DFT results

At the r2SCAN meta-GGA level, KAm(NH₂)₄ in C2/c, No. 15 shows an other spins edge below the valence band top of 1.75 eV and an other spins edge above the conduction band bottom of 0.99 eV. At the r²SCAN+rVV10 level, Rb₄Ac₃PuS₈ in R-3m, No. 166 shows an other spins edge below the valence band top of 1.49 eV and an other spins edge above the conduction band bottom of 0.70 eV. At the r2SCAN meta-GGA level, InW4Se8 in F-43m shows an other spins edge below the valence band top of 0.09 eV and an other spins edge above the conduction band bottom of 0.75 eV. At the r2SCAN meta-GGA level, BaSrGdNbO₆ in P-1, No. 2 shows an other spins edge below the valence band top of 0.21 eV and an other spins edge above the conduction band bottom of 0.16 eV. At the r2SCAN meta-GGA level, K₃Eu(PO₄)₂ in P2₁/m, No. 11 shows an other spins edge below the valence band top of 0.07 eV and an other spins edge above the conduction band bottom of 3.94 eV. According to r²SCAN+U, KMn₂O(HPO₄)(PO₄) in P2₁/m, No. 11 has an other spins edge below the valence band top of 1.07 eV and an other spins edge above the conduction band bottom of 2.43 eV. According to r2SCAN meta-GGA, FrAm(SO₄)₂ in P-1, No. 2 has an other spins edge below the valence band top of 1.79 eV and an other spins edge above the conduction band bottom of 2.56 eV. According to r²SCAN+rVV10, C₁₈H₃₈Cl₄CrO₄Zn₂ in P-1, No. 2 has an other spins edge below the valence band top of 2.29 eV and an other spins edge above the conduction band bottom of 1.46 eV. According to r²SCAN+U, K₂UPuO₆ in Fm-3m, No. 225 has an other spins edge below the valence band top of 0.94 eV and an other spins edge above the conduction band bottom of 0.14 eV. At the r2SCAN meta-GGA level, K₂EuTa₅O₁₅ in Pbam, No. 55 shows an other spins edge below the valence band top of 0.10 eV and an other spins edge above the conduction band bottom of 2.58 eV. According to r²SCAN+U, MnCr2O4 in Fd-3m has an other spins edge below the valence band top of 0.09 eV and an other spins edge above the conduction band bottom of 0.11 eV. At the r²SCAN+rVV10 level, C₈H₁₂CuN₆O₆ in P-1, No. 2 shows an other spins edge below the valence band top of 0.35 eV and an other spins edge above the conduction band bottom of 0.11 eV. At the r²SCAN+rVV10 level, Tl₃U₂VSe₆ in C2/m, No. 12 shows an other spins edge below the valence band top of 0.99 eV and an other spins edge above the conduction band bottom of 0.49 eV. At the r²SCAN+U level, Co₆O₅F₇ in P1, No. 1 shows an other spins edge below the valence band top of 0.02 eV and an other spins edge above the conduction band bottom of 0.04 eV. At the r²SCAN+U level, Mn₃VSb₂(PO₄)₆ in R3, No. 146 shows an other spins edge below the valence band top of 0.04 eV and an other spins edge above the conduction band bottom of 0.04 eV. At the r²SCAN+rVV10 level, C14H26CoO6 in P-1 shows an other spins edge below the valence band top of 0.37 eV and an other spins edge above the conduction band bottom of 0.35 eV. According to r²SCAN+U, NpSnBr₆ in P-31c, No. 163 has an other spins edge below the valence band top of 0.13 eV and an other spins edge above the conduction band bottom of 0.93 eV. According to r2SCAN meta-GGA, LiCe(BH₄)₃Cl in I-43m, No. 217 has an other spins edge below the valence band top of 2.80 eV and an other spins edge above the conduction band bottom of 0.86 eV. At the r²SCAN+rVV10 level, FrCeS₂ in R-3m, No. 166 shows an other spins edge below the valence band top of 2.04 eV and an other spins edge above the conduction band bottom of 0.12 eV. At the r²SCAN+U level, Cs₂TlNpCl₆ in Pmmn, No. 59 shows an other spins edge below the valence band top of 1.61 eV and an other spins edge above the conduction band bottom of 0.40 eV. At the r²SCAN+rVV10 level, C32H28Cu2N4O12 in P-1 shows an other spins edge below the valence band top of 0.09 eV and an other spins edge above the conduction band bottom of 1.14 eV. According to r²SCAN+U, Cu₃MnO₆ in P2₁/c, No. 14 has an other spins edge below the valence band top of 0.06 eV and an other spins edge above the conduction band bottom of 2.68 eV. At the r²SCAN+U level, Ca₅Cr₃O₁₃ in P1, No. 1 shows an other spins edge below the valence band top of 0.13 eV and an other spins edge above the conduction band bottom of 0.09 eV. At the r2SCAN meta-GGA level, GaCr₃S₅ in P1, No. 1 shows an other spins edge below the valence band top of 0.15 eV and an other spins edge above the conduction band bottom of 0.19 eV.